[r2SCAN] monoclinic Pb₂Cd(BO₃)₂ (space group C2/m): mean atomic volume = 12.9 Å³ per atom
[r²SCAN+U] orthorhombic potassium barium hexanitrocuprate(II) (K₂BaCu(NO₂)₆) (space group Fmmm): principal component of the electric field gradient at the potassium site = -0.51 ×10²¹ V/m², asymmetry parameter of the electric field gradient at K = 0.61, magnitude of C_Q(K) = 0.740 MHz, highest ν_NQR(K) = 0.392 MHz, principal component of the electric field gradient at the barium site = -3.90 ×10²¹ V/m², asymmetry parameter of the electric field gradient at Ba = 0.09
[r²SCAN+rVV10] Li3Cr2UTe6 (space group C2/m): resistivity × MFP, worst axis = 328 ×10⁻¹⁶ Ω m², current spin polarization = 100 %
[r²SCAN+rVV10] rhombohedral TlIrO₃ (space group R3̄): ratio of bulk modulus to shear modulus = 2.39, longitudinal wave velocity = 3.12 km/s, transverse speed of sound = 1.62 km/s, average speed of sound = 1.81 km/s, θ_D = 216 K, minimal lattice thermal conductivity (k_min) = 0.57 W/m·K
[r²SCAN+rVV10] trigonal Ag₃I₂Cl (space group P3m1): computed energy band gap = 1.34 eV
[r2SCAN] tetragonal ScZr₂Mn (space group I4/mmm): logarithmic volume derivative of the magnetic moment = 0.58, inverse volume compressibility = 73.8 GPa
[HSE06] monoclinic Ba₂CuRhO₆ (space group C2/m): computed smallest valence-to-conduction band separation at the same k-point = 0.25 eV
[r2SCAN] tetragonal TaPt₆Al (space group P4/mmm): average Bader volume per Ta atom = 11.4 Å3, average Bader volume per Pt atom = 17.4 Å3, average Bader volume per Al atom = 5.8 Å3
[r2SCAN] cubic Nb₆VRh (space group Pm3̄): Curie point temperature = 317 K, magnetic ordering temperature in the mean-field approximation = 441 K, Curie–Weiss temperature = 441 K, magnon bandwidth = 255 meV
[r2SCAN] tetragonal Mg₂Ni (space group I4/mmm): ε_1 at 633 nm = -3.6, ε_2 at 633 nm = 18
[r2SCAN] tetragonal Ca₂NiRuSi₂ (space group P4̄m2): wavelength of the dip in R(λ) = 430 nm, reflectance at the dip = 34 %
[r2SCAN] NaBe2(BO3)F2 (space group C2): valence-band separation E_v1 − E_v2 = 0.00 eV
[r2SCAN] cubic Cr₂₃C₆ (space group Fm3̄m): DOS at E_F = 0.51 per eV per atom
[r2SCAN] orthorhombic NbMnB₂ (space group Pnma): Nb 4d PDOS per atom integrated over occupied states = 4.1, E_F-referenced center of mass of the occupied Nb 4d partial DOS = -3.43 eV, Mn 3d PDOS per atom integrated over occupied states = 5.8, E_F-referenced center of mass of the occupied Mn 3d partial DOS = -2.35 eV, B 2p PDOS per atom integrated over occupied states = 2.6, E_F-referenced center of mass of the occupied B 2p partial DOS = -4.69 eV
[r2SCAN] tetragonal Ba₂Pt₄InSb₃ (space group P4̄m2): principal component of the electric field gradient at the barium site = -1.71 ×10²¹ V/m², asymmetry parameter of the electric field gradient at Ba = 0.94, magnitude of C_Q(Ba) = 9.76 MHz, highest ν_NQR(Ba) = 5.55 MHz, principal component of the electric field gradient at the indium site = -4.02 ×10²¹ V/m², asymmetry parameter of the electric field gradient at In = 0.00
[r²SCAN+rVV10] triclinic GeBrCl (space group P1̄): d_NN(Ge–Cl) = 2.30 angstrom, d_NN(Ge–Br) = 2.58 angstrom
[r2SCAN] monoclinic La₂RhGe (space group P2₁/m): resistivity × MFP, worst axis = 59.9 ×10⁻¹⁶ Ω m²
[r2SCAN] RhP (space group Pnma): d_NN(Rh–P) = 2.32 angstrom
[r2SCAN] NiCuP (space group F-43m): mean atomic volume = 12.5 Å³ per atom
[r2SCAN] DyH3 (space group P-3c1): ε_2 at 0.5 eV excluding the intraband (Drude) term = 0.00, ε_2 at 0.75 eV excluding the intraband (Drude) term = 0.00, ε_2 at 1 eV excluding the intraband (Drude) term = 0.00, ε_2 at 1.25 eV excluding the intraband (Drude) term = 0.00, ε_2 at 1.5 eV excluding the intraband (Drude) term = 0.01, ε_2 at 2 eV excluding the intraband (Drude) term = 0.64
[r2SCAN] orthorhombic PtAgAu₂ (space group Cmmm): width of the photon-energy range with hyperbolic dispersion = 0.00 eV, mean ε2 over 800–2500 nm (interband only, no Drude term) = 27
[r2SCAN] tetragonal ScRh₂Si₂ (space group I4/mmm): volume-normalised absorption cross-section of a small spherical particle in water over 400–700 nm = 20 μm²/μm³, volume-normalised absorption cross-section of a small spherical particle in water over 700–1350 nm = 5.0 μm²/μm³
[r²SCAN+U+rVV10] Na2LiVBr6 (space group R3): average Bader volume per Na atom = 9.7 Å3, average Bader volume per Li atom = 4.0 Å3, average Bader volume per V atom = 10.4 Å3, average Bader volume per Br atom = 37.3 Å3
[r2SCAN] TiTaNbMo (space group Imm2): mean atomic volume = 17.0 Å³ per atom